Calculations on monoclinic Li₂ZnSnS₄(032) (space group Pc, #7) with r²SCAN yield an E_surf of 0.45 J/m^2.